Calculated properties

With DFT-r2SCAN, we obtain for tetragonal Zr5TiZn2In4 [I4/mmm, #139] an energy of formation of -0.35 eV/atom.

With DFT-HSE06, we obtain for tetragonal MgYNS [P4/mmm, #123] a calculated smallest direct gap of 1.976 eV.

With DFT-r2SCAN, we obtain for Mg2AgGaTe4 [I-42m] an energy of formation of -0.69 eV/atom.

Calculations on tetragonal TaMoW6 [P4/mmm, #123] with DFT (LDA) (remark: doubtful: the k-mesh, or the interpolation on it, may be too coarse) yield a density of states within about 0.2 eV of the Fermi level of 0.403 states/eV per atom.

Calculations on cubic Ba2ZnSbO6 [Fm-3m, #225] with SevenNet-0 (machine-learned potential) yield a volume of 14.3 Å³/atom.

Calculations on cubic TaNi5 [F-43m, #216] (-2.4% axial strain in the [111] direction) with EAM (force field) yield a lowest optical phonon at the zone centre (negative if imaginary) of -31.94 cm⁻¹.

With DFT-PBEsol, we obtain for tetragonal Cu3BiS4 [I-42m, #121] a density of states within about 0.2 eV of the Fermi level of 0.617 states/eV per atom.

With PET-OMat-S (machine-learned potential), we obtain for orthorhombic IrRuSi2 [Pmn2_1, #31] a lowest optical phonon at the zone centre (negative if imaginary) of 95.64 cm⁻¹.

Calculations on orthorhombic InAl4As3Bi2 [Imm2, #44] with DFT-PBEsol yield a shear modulus (Hill average) of 28.28 GPa, a Young's modulus (Hill average) of 72.45 GPa, a Poisson's ratio (Hill average) of 0.281, a longitudinal speed of sound in a polycrystal of 4.199 km/s, a transverse speed of sound in a polycrystal of 2.317 km/s and an elastic Debye temperature of 255.3 K.

With DFT-HSE06, we obtain for hexagonal Mg4PtZnGe2 [P-6m2, #187] a calculated band gap of 0.00 eV.

Calculations on Al3SbS4Se2 [Cm] with DFT (LDA) yield a volume of 24.4 Å³/atom.

With vdW-DF-cx, we obtain for SrO [Pm-3m] an energy relative to the rocksalt structure of 363.2 meV/atom.